DFT results

| Crystal | Symmetry | Case | Theory | Remark | Result | lab value |
|---|---|---|---|---|---|---|
| LaWO4 | C2/c | - | PET-OMAD-S (machine-learned potential) | - | θD^el 281.1 K | - |
| Sn11Si | No. 5 | - | BEEF-vdW | doubtful: it includes the strain energy of another functional's geometry | alloy formation energy referenced to the P43212 phases of silicon and tin 37.89 meV/atom | - |
| InGaNAs | R3m | (11-20) surface, 9.3 Å film | DFT-r2SCAN | - | specific surface energy 0.21 J m⁻² | - |
| MgGaAlSeS2Te | No. 1 | - | PBEsol+D3(BJ) | - | MgGaAlSe3Te–MgGaAlS3Te mixing energy (P1 endmembers as reference) -0.213 meV/atom | - |
| vanadium(IV) selenide | No. 194 | Va(V)^{0} center (site 1 of 2), 36-atom supercell | HISS | - | total spin moment ms of the cell 8.224 μ_B; maximum site-projected spin moment 1.772 μ_B | - |
| Ca2ZnO3 | No. 71 | - | GW (G0W0 from r2SCAN) | - | computed largest Eg near the Fermi energy 4.662 eV; computed E_LUMO − E_HOMO 4.662 eV | - |
| Ti8C3N4 | C2/m | B substituting for C (site 2 of 2), 1 in 6 | DFT-r2SCAN | - | energy of substitution 1.05 eV | - |
| BaAu2GeTe4 | I222 | (010) surface, 7.9 Å film | DFT-HSE06 | - | specific surface energy 0.10 J m⁻² | - |
| Sc8RuCu2 | C2/m | (110) surface, 4.5 Å film | r2SCAN+SOC | - | electron work function 2.98 eV | - |
| BaYTe2H | No. 123 | - | DFT-HSE06 | - | lattice parameter along the a axis 5.972 Å; unit-cell parameter c 4.358 Å; ρ 5.154 g/cc; mean nearest-neighbour distance 2.805 Å; average distance from Te to its 2 nearest neighbors 2.986 Å | - |
| Fe6CrMo2Mn3 | No. 71 | - | PET-OMat-S (machine-learned potential) | - | heat of formation 0.07 eV atom⁻¹ | - |
| Hf2CuZn6 | P-3m1 | (0001) surface, 11.1 Å film | DFT-r2SCAN | - | electron work function 4.56 eV | - |
| ScZn2BiO6 | No. 146 | - | DFT-HSE06 | - | computed E_LUMO − E_HOMO 3.134 eV | - |
| LaAg2Sn2 | I4/mmm | neutral Sn vacancy, 25-atom cell, from the pure elements | DFT-HSE06 | doubtful: it includes the strain energy of another functional's geometry | ΔEf 1.32 eV | - |
| MgAuSe2O6 | No. 2 | O(i)^{0} center, 30-atom supercell | HISS | doubtful: the average over energy may be far from the value at the Fermi level itself, and can even change the other way | DOS within ~0.4 eV of EF 0.091 states/eV per atom | - |
| AuAl | P4/nmm | - | vdW-DF-cx | doubtful: it includes the strain energy of another functional's geometry | heat of formation -0.38 eV atom⁻¹ | AuAl (phase not stated): formation enthalpy = -18.5 kcal/mol (298 K) |
| In4Al3AsSb6 | Cm | neutral In vacancy (site 3 of 4), 42-atom cell, from the pure elements | DFT-HSE06 | doubtful: it includes the strain energy of another functional's geometry | ΔEf 3.30 eV | - |
| Ga6N2PAs3 | No. 1 | Va(Ga)^{0} center (site 5 of 6), 24-atom supercell | DFT-r2SCAN | - | maximum host-atom displacement 0.368 Å | - |
| β-YPS | - | Cd(Si) center, 1 of 6 replaced | DD-r2SCANH | - | computed E_LUMO − E_HOMO 4.477 eV; total spin moment ms of the cell 2 μ_B; maximum site-projected spin moment 0.877 μ_B | - |
| HgZn2CdS4 | No. 6 | - | PBEsol+D3 | - | hole effective mass (harmonic mean over directions) 0.260 m_e | - |
| Ta2Sn2S7Se | P3m1 | As substituting for S (site 1 of 7), 1 in 28 | optB88-vdW | doubtful: it includes the strain energy of another functional's geometry | energy of substitution 1.77 eV | - |
| ZrMoSi | No. 62 | (100) face, t_film = 13.9 Å | HISS | doubtful: it includes the strain energy of another functional's geometry | specific surface energy 3.31 J m⁻² | - |
| Rb2PbO3 | Pnma | Ga substituting for Pb, 1 in 4 | DD-RSH-CAM | - | computed E_LUMO − E_HOMO 3.799 eV; total spin moment ms of the cell 1 μ_B; maximum site-projected spin moment 0.850 μ_B | - |
| Hf2TaC2N | P3m1 | (11-20) surface, 9.6 Å film | HSE12s | doubtful: it includes the strain energy of another functional's geometry | specific surface energy 3.43 J m⁻² | - |